{"formula": "InP", "case": "complex of an In vacancy defect and a H interstitial, charge -2, atom: P with 3 In at 2.52 to 2.53 Å, 2.2 Å from the defect", "xc": "HSE06 ΔSCF on r²SCAN geometries", "remark": "such values missed their lab check, which had only other elements; one k-point can split like atoms by about 0.3 eV", "E_B(P 2p) − E_B(P 2p, perfect crystal) [eV]": -1.05}